Calculated properties

[HSEsol] trigonal VSnS2Se2 (P-3m1), under biaxial strain of -2% in the (0001) plane: net moment = 0.17 μB per atom
[PBEsol] cubic Ni3Ag (Pm-3m): net moment = 0.37 μB per atom
[PBEsol+SOC] cubic MgZrCo4 (F-43m): net moment = 0.60 μB per atom
[PBEsol] hexagonal Gd2O3 (P-3m1): net moment = 2.80 μB per atom
[PBEsol+SOC] monoclinic Pb2CrSbO6 (C2/m): net moment = 0.30 μB per atom
[r2SCAN] antiperovskite Co3ZnC: net moment = 0.91 μB per atom
[PBEsol+SOC] rhombohedral NaLi2MoF6 (R-3): net moment = 0.30 μB per atom
[HISS] Mg4Sc4CoNi (Cmmm): net moment = 0.20 μB per atom
[r²SCAN+rVV10] rhombohedral Ba2LaRuO6 (R-3) (remark: not the ground state): net moment = 0.30 μB per atom
[HSE06] WCoIr (Imm2) (remark: doubtful: it relaxed to a cell whose proportions differ from the given one's by over 8%): net moment = 0.63 μB per atom
[PBEsol] monoclinic Na2AuCoO4 (Pm): net moment = 0.00 μB per atom
[HSE06] rhombohedral PdRuF6 (R-3), under biaxial strain of -0.5% in the (0001) plane: net moment = 0.50 μB per atom
[r²SCAN+rVV10] tetragonal Ni3Si (I4/mmm), in the Ni3Ge lattice: net moment = 0.00 μB per atom
[HSE06] γ′-Ni3Al, under biaxial strain of +1.2% in the (110) plane: net moment = 0.31 μB per atom [observed: unstrained Ni3Al (L12, Pm-3m): saturation moment per atom = 0.0575 μB]
[r²SCAN+rVV10] orthorhombic Rh2Ni3 (Immm), under biaxial strain of -1% in the (100) plane: net moment = 0.90 μB per atom
[PBEsol] Mn3Co (Pmmm) (remark: doubtful): net moment = 0.10 μB per atom
[PBEsol+SOC] tetragonal Pr2Ti2O5S2 (I4/mmm): net moment = 0.35 μB per atom
[WC] orthorhombic VRuPtAu (Pmmm) (remark: doubtful): net moment = 0.11 μB per atom
[MS1] orthorhombic MnCo2Al3 (Cmmm) (remark: not the ground state): net moment = 0.00 μB per atom
[AM05+SOC] cubic Hf2VPt (Fm-3m): net moment = 0.25 μB per atom
[SOGGA11] tetragonal Ba2SrRuO6 (I4/m), under biaxial strain of -1% in the (001) plane (remark: not the ground state): net moment = 0.20 μB per atom
[BEEF-vdW] tetragonal ordered Fe3Sn0.5Ge0.5 (P4/mmm), in the Fe6AlGe lattice: net moment = 1.60 μB per atom
[PBEsol+SOC] Cr5Pb (Cmmm) (remark: doubtful): net moment = 0.35 μB per atom
[r²SCAN+rVV10] cubic MnCo2Al (Fm-3m), under biaxial strain of +1.6% in the (001) plane: net moment = 1.04 μB per atom [observed: unstrained MnCo2Al (Fm-3m): saturation moment per atom = 1 μB]